Formula & System & Method & Remark & Reaction energy of the ligand's uptake [eV] \\
\hline
5-fold site of α-AlF$_{3}$(01$\bar{1}$2) & reaction Al* + F* + SiI4(g) → AlI* + SiFI3(g) at a top Al atom (originally bonded to 5 F), periodic surface cell, 1.92 nm² in area & rev-vdW-DF2//r2SCAN+rVV10 & not checked against measurements; a state may be metastable & 0.50 \\
fluorinated α-Al$_{2}$O$_{3}$(0001) with 10.2×10¹⁴ F/cm² & reaction Al(CH3)* + F* + CH4(g) → Al(CH3)2* + HF(g) at a top Al atom (originally bonded to 3 F and 3 O), with surface reconstruction, 1.37 nm² surface cell & rev-vdW-DF2//r2SCAN+rVV10 & not checked against measurements; a state may be metastable; the starting site has a lower form; the surface has many rebuilt forms, and lower ones may exist & 3.06 \\
chlorinated monoclinic HfO2(-111), with 9.2 Cl per nm² & reaction Hf* + CO(g) → Hf(CO)* at a top Hf atom (originally bonded to 4 O and 3 Cl), 1.31 nm² cell & HSE06-D3(BJ)//r2SCAN+rVV10 & not checked against measurements; includes the strain of a crowded layer; may include a rearrangement of the surface & -0.35 \\
fluorinated β-Ga2O3(010), with 11.6 F per nm² & reaction GaCl* + F* + SiCl4(g) → GaCl2* + SiFCl3(g) at a top Ga atom (originally bonded to 3 F and 2 O), 1.37 nm² cell & RPBE//r2SCAN+rVV10 & not checked against measurements; a state may be metastable; the surface is metastable, as it has a lower form & -0.37 \\
bare wurtzite ZnO(10-10) & reaction Zn(CF3COO)* + CF3COOH(g) → Zn(CF3COO)2* + H* (on O) at a top Zn atom (originally bonded to 3 O), 1.34 nm² cell & r2SCAN+rVV10 & not checked against measurements; a state may be metastable & -2.06 \\
amorphous form of HfF$_{4}$ & reaction Hf(acac)* + F* + Sn(acac)2(g) → Hf(acac)2* + SnF(acac)(g) at a top Hf atom (originally bonded to 6 F), periodic surface cell, 1.39 nm² in area & RPBE//r2SCAN+rVV10 & not checked against measurements; a state may be metastable; one site of one small amorphous model & 0.73 \\